Calculated properties

rhombohedral Pt4Sc3InO14 [R-3m, no. 166], point defect V_O[0], O-rich limit by r2SCAN meta-GGA -> defect formation enthalpy ΔHf 2.62 eV
trigonal Pt2Ga3 [P-3m1, no. 164], point defect V_Pt[0], Pt-rich limit by r2SCAN meta-GGA -> defect formation enthalpy ΔHf 0.36 eV
monoclinic K2Cd3Te4 [Pm, no. 6], point defect V_Cd[0], Cd-rich limit by r2SCAN+rVV10 -> defect formation enthalpy ΔHf 1.79 eV
cubic Ag4Ir4O13 [F-43m, no. 216], point defect V_O[0], O-rich limit by r2SCAN meta-GGA -> defect formation enthalpy ΔHf -0.80 eV
PbPa2O6 [P-31m], neutral O vacancy, O-rich by r2SCAN meta-GGA -> defect formation enthalpy ΔHf 5.76 eV
InGaO2 [R-3m], neutral O vacancy, O-rich by r2SCAN meta-GGA -> defect formation enthalpy ΔHf 4.52 eV
trigonal Li18CaMg2Hf6Zr6N24 [P-3m1, no. 164], point defect V_N[0], N-rich limit by r2SCAN meta-GGA -> defect formation enthalpy ΔHf 3.79 eV
monoclinic Ba3SnSi3Se [Cc, no. 9], point defect V_Se[0], Se-rich limit by r2SCAN+rVV10 -> defect formation enthalpy ΔHf 4.47 eV
Cs12Ag5CuSnTa5Te20Se4 [F222], neutral Ag vacancy, Ag-rich by r2SCAN+rVV10 -> defect formation enthalpy ΔHf 1.27 eV
W2N3 [Cm], neutral N vacancy, N-rich by r2SCAN meta-GGA -> defect formation enthalpy ΔHf 2.67 eV
tetragonal Co2MnSc6O12 [I41/amd, no. 141], point defect V_O[0], O-rich limit by r2SCAN+U+rVV10 -> defect formation enthalpy ΔHf 6.75 eV
cubic Y2Os2O7 [Fd-3m, no. 227], point defect V_O[0], O-rich limit by r2SCAN meta-GGA -> defect formation enthalpy ΔHf 4.16 eV